Calculated properties

## amorphous InGaZnO4 of low density (5.24 g/cm³), In atom (bonded to 5 O at 2.07 to 2.29 Å), defect-free, quenched sample 5
HSE06 on r2SCAN geometries results
remark: such values missed their lab check, which had only other elements; a learned potential made the glass
quadrupole coupling C_Q of ¹¹⁵In: -181 MHz